Simulation summary

Calculations on a tetragonal Ru3Ga(100) slab [I4/mmm, no. 139] (thickness t = 5.6 Å) with DFT (LDA) yield a work function Φ of 5.1 eV.
Calculations on the (001) surface of MoPt2 [Immm] (12.4 Å film) with DFT-PBEsol yield a work function Φ of 5.6 eV.
Calculations on a free-standing 2D crystal of rhombohedral Ti2Te2P [R-3m, no. 166] (thickness of 3 layers) with rev-vdW-DF2 yield a work function Φ of 5.1 eV.
With DFT-r2SCAN, we obtain for an orthorhombic Pt5NiSi3(010) slab [Amm2, no. 38] (thickness t = 5.6 Å) a work function Φ of 5.2 eV.